Q: What does band alignment (HSE06, as a correction to r2SCAN) give for the (201) orthorhombic HfO6SmTa surface (P212121, no. 19) (against: GaAs) (remark: about 0.4 eV less on a face of like energy)?
A: The minimum carrier injection barrier from GaAs at the lowest-energy surface in HSE06 is 2.04 eV.

Q: What does band alignment (HSE06, as a correction to r2SCAN) give for the (10-1) surface of Sc2HfO5 (C2/c) (against: GaAs) (remark: about 0.4 eV less on a face of like energy)?
A: The minimum carrier injection barrier from GaAs at the lowest-energy surface in HSE06 is 1.79 eV.